First-principles data

With rev-vdW-DF2//r2SCAN+rVV10, we obtain for the reaction 1/2 Cl2(g) → Cl(surface) on initially clean Rh(100) after adsorption of 3.5 Cl atoms per nm² (cell area 1.15 nm²) (remark: r2SCAN+rVV10 missed its lab check) an average ΔE of reaction over the coverage range from zero to the present coverage of -2.37 eV and an avg. reaction energy, initial coverage 0.9 nm⁻², final coverage as stated of -2.35 eV.
With r2SCAN+rVV10, we obtain for the reaction OH(surface) + HCl(g) → Cl(surface) + H2O(g) on partially Cl-substituted Ge(100)-(2×1) with one OH and one H per dimer and all OH on the same side of the row, 2.3 OH nm⁻² exchanged for Cl (cell area 1.28 nm²) (remark: this method missed its lab check on metals) an average ΔE of reaction over the coverage range from zero to the present coverage of -0.61 eV and an avg. reaction energy, initial coverage 1.6 nm⁻², final coverage as stated of -0.60 eV.
With HSE06//r2SCAN+rVV10, we obtain for the reaction HCl(g) → Cl(surface) + 1/2 H2(g) on initially bare Si0.5Ge0.5(100), with buckled dimers (p(2×2)), after adsorbing 8.2 Cl per nm² (1.23 nm² cell) (remark: r2SCAN+rVV10 missed its lab check on metals; a rebuilt layer, which a real surface needn't reach; one random arrangement of the alloy) an average ΔE of reaction over the coverage range from zero to the present coverage of -1.13 eV.
With RPBE//r2SCAN+rVV10, we obtain for the reaction HCl(g) → HCl(surface, split or whole) on α-quartz SiO2(10-10) with 7.6 vicinal silanols per nm², after adsorbing 0.8 HCl per nm² (1.31 nm² cell) (remark: not checked against measurements) an average ΔE of reaction over the coverage range from zero to the present coverage of -0.05 eV.